Simulation summary

Ba$_{3}$ZrTi$_{2}$O$_{9}$ (Cmmm), at 6 GPa by HSE06 → computed min. direct gap 3.695 eV